Simulation summary

Ce-substituted Pca2₁ ZrO2, 12.5% of cation sites, Zr28Ce4O64 SQS (one configuration), (111) film, in-plane strain 0% biaxial, single domain, long axis labelled 1, polarization axis labelled 3 with its sense taken from the fluorite parent | DFT-LDA (remark: not checked against measurements) | piezoelectric modulus e33: -1.79 C/m2 | piezoelectric modulus e31: -0.79 C/m2 | piezoelectric modulus e32: -1.47 C/m2 | piezoelectric modulus e15: -0.05 C/m2 | piezoelectric modulus e24: 0.81 C/m2